DFT results

- BaSr5Mg2Ag4 (I4/mmm, tetragonal): DFT-HSE06 N(E) within ~0.4 eV of E_F 0.720 states/eV per atom
- LaHfGa2 (Cmmm, orthorhombic): revTPSS N(E) within ~0.4 eV of E_F 0.801 states/eV per atom